Computed values

FeIr₂ [C2/m], (100) slab, d_slab = 9.3 Å; HSE06 hybrid DFT (remark: not the ground state); density of states within about 0.2 eV of the Fermi energy 0.500 states/eV per atom; spin polarization ratio near the Fermi energy -15.11 %; largest atomic spin magnetic moment 3.607 Bohr magnetons